With r²SCAN, we obtain for tetragonal BaBiLiSeSr [P4/nmm] a mean atomic volume of 32.4 A^3/atom.
Calculations on the (132) facet of orthorhombic BaAuInS$_3$ (barium gold indium sulfide) [Cmcm] with r²SCAN+rVV10 yield a γ$_{surf}$ of 0.44 J/m^2.
Calculations on orthorhombic LaRh$_2$P (lanthanum rhodium phosphide) [Cmcm] with r²SCAN yield a density of 8.52 g/cm^3, an energy above the convex hull of competing phases of -16 meV atom⁻¹, a cohesion energy of 5.71 eV/atom and a total density of states (TDOS) at E$_F$ of 0.46 per eV per atom.
Calculations on triclinic Al$_4$F$_{30}$In$_4$MgNi [P-1] with HSE06 yield a calculated bandgap energy of 3.92 eV.
With HSE06, we obtain for GdHf16Ta(CN2)9N18 [P3m1] a calculated bandgap energy of 3.47 eV.
Calculations on NaBiMg2ZnTe5 [R3m] with rev-vdW-DF2 yield a formation energy from the elements of -0.61 eV/atom.
Calculations on tetragonal Ag$_9$Te$_4$ (silver telluride) [I4$_1$22] with r²SCAN+rVV10 yield a mean atomic volume of 22.8 A^3/atom.
Calculations on tetragonal BrLa$_3$O$_2$OsSbSi [P4/nmm] with r²SCAN+rVV10 yield a ⟨γ⟩_Wulff of 0.59 J/m^2, an area fraction of the dominant facet family in the Wulff shape of 67 %, a flatness of the crystal's equilibrium form of 4.4, an elongation of the equilibrium crystal habit of 1, an equilibrium crystal shape (ECS) sphericity Ψ of 0.66 and a formation energy of a 5-nanometer particle of -2.162 eV/atom.